{"compound": "Na2PbCdCl6", "space_group": "R3", "system": "+1% uniaxial strain along [1-100]", "method": "r²SCAN", "remark": "without LO-TO splitting", "top zone-centre optical mode [cm^-1]": 246}
{"compound": "HgBe4S5", "space_group": "I-4m2", "system": "-3% uniaxial strain along [110]", "method": "r²SCAN", "lowest zone-centre optic mode frequency (negative when imaginary) [cm^-1]": 21.31, "one-third of the trace of the high-frequency dielectric tensor": 5.705, "directionally averaged long-wavelength refractive index": 2.388}
{"compound": "rhombohedral Na2TaBiO6", "space_group": "No. 146", "system": "+1.6% biaxial strain parallel to (10-10), zero out-of-plane strain", "method": "r²SCAN", "⟨dNN⟩ [angstrom]": 2.074, "shortest Na nearest-neighbour distance [angstrom]": 2.362, "maximum first-shell bond length around sodium [angstrom]": 2.392}
{"compound": "rhombohedral Cd5Sn3Se8", "space_group": "No. 166", "method": "HSE06", "electronic DOS in a window of about ±0.4 eV centered on the Fermi energy [states/eV per atom]": 0.120}
{"compound": "Mg2PtO4", "space_group": "Pbam", "method": "MACE-MPA-0 (machine-learned potential)", "lowest zone-centre optic mode frequency (negative when imaginary) [cm^-1]": 85.61}
{"compound": "monoclinic In2Ga4AsP3Sb2", "space_group": "No. 5", "system": "using the In2Al4AsP3Sb2 cell parameters", "method": "PET-OMat-S+D3(BJ) (machine-learned potential)", "remark": "without LO-TO splitting", "top zone-centre optical mode [cm^-1]": 332}
{"compound": "hexagonal CaZnOSe", "space_group": "No. 186", "method": "GGA-PBEsol", "θD from the mean sound velocity [K]": 332.5}
{"compound": "MoTi2Al", "space_group": "Fm-3m", "method": "GGA-PBEsol", "remark": "without LO-TO splitting", "top zone-centre optical mode [cm^-1]": 340}